Task: estimate the DFT-HSE06 result for Cu3AsSe4 (P-43m) (at p = 1.5 GPa).
Answer: frequency of the lowest Γ-point optical mode (negative values denote imaginary frequencies) 54.35 cm-1

Task: estimate the DFT-PBEsol result for KLi2P (R-3m).
Answer: θD^el 387.4 K

Task: estimate the DFT-PBEsol result for TlFeB2O6 (R-3) (remark: not the ground state).
Answer: magnetic moment 0.5 μB/atom

Task: estimate the DFT-HSE06 result for Sr2ThAg2S5 (C2/m).
Answer: computed direct band gap 2.343 eV

Q: What does DFT-HSE06 give for SrCuAgGeS3Se (P1) (at 2 GPa) (remark: without LO-TO splitting)?
A: The highest Γ-point phonon frequency is 414 cm-1.

Q: What does SOGGA give for InAl3N2As2 (P3m1)?
A: The electronic DOS in a window of about ±0.2 eV centered on the Fermi energy is 0.093 states/eV per atom.

Q: What does DFT-r2SCAN give for Ga3Bi3TeSe5 (Cm)?
A: The average distance d_avg from Te to the 6 nearest atoms is 3.103 Å and the average distance d_avg from Se to the 6 nearest atoms is 2.998 Å.

Task: estimate the DFT-HSE06 result for WH (P63/mmc) (-3% biaxial strain parallel to (0001)).
Answer: mean atomic volume 8 Å3/atom

Q: What does DFT-r2SCAN give for Zr5Mo (C2/m) (+2.4% equibiaxial strain in (001), other strain components zero)?
A: The computed bandgap energy is 0.0 eV.

Task: estimate the DFT (LDA) result for Sr3Al (P4/mmm).
Answer: electronic DOS in a window of about ±0.2 eV centered on the Fermi energy 1.082 states/eV per atom and mean Fermi speed 3.130 10⁵ m/s

Q: What does PBEsol+D3 give for RbMgN3O6 (R3)?
A: The enthalpy of formation is -1.2 eV atom⁻¹.

Q: What does DFT-PBEsol give for AlGaPBi (Cc)?
A: The compression modulus is 61 GPa.

Q: What does DFT (LDA) give for Pd3In (R-3m)?
A: The electronic DOS in a window of about ±0.4 eV centered on the Fermi energy is 0.808 states/eV per atom.

Q: What does DFT-r2SCAN give for CaCu2SiAs (I4mm)?
A: The resistivity ρ at 300 K is 13 uOhm cm.

Task: estimate the evGW@r²SCAN result for SiSSe (Ima2) (at p = 4 GPa).
Answer: computed bandgap energy 3.6 eV

Task: estimate the LAK result for RbK2H2F (I4/mmm) (+1.5% equibiaxial strain in (001), other strain components zero).
Answer: computed bandgap energy 4.2 eV

Q: What does DFT-PBEsol give for Ta3W2Ru (P4/mmm)?
A: The enthalpy of formation is -0.2 eV atom⁻¹.

Task: estimate the BLYP result for In6N3PAs2 (P31m) (at p = 2 GPa).
Answer: electronic DOS in a window of about ±0.4 eV centered on the Fermi energy 0.142 states/eV per atom

Task: estimate the optPBE-vdW result for Sr4SSe3 (R-3m).
Answer: enthalpy of formation -2.2 eV atom⁻¹

Task: estimate the DFT-PBEsol result for SnSiGe4N8 (Pm) (remark: doubtful).
Answer: directionally averaged hole effective mass (harmonic mean) 3.752 m0

Task: estimate the DFT-PBEsol result for V2Tl (I4/mmm) (remark: without LO-TO splitting).
Answer: highest Γ-point phonon frequency 299 cm-1

Q: What does PET-OMat-S (machine-learned potential) give for MgSbS2I (C2/m)?
A: The compression modulus is 27 GPa.

Task: estimate the MACE-MPA-0 (machine-learned potential) result for Hf3ZrC (Pm-3m) (remark: without LO-TO splitting).
Answer: highest Γ-point phonon frequency 418 cm-1

Q: What does LAK give for Sn2Cd2SSe3 (R3m) (remark: doubtful: it includes the strain energy of another functional's geometry)?
A: The enthalpy of formation is -0.5 eV atom⁻¹.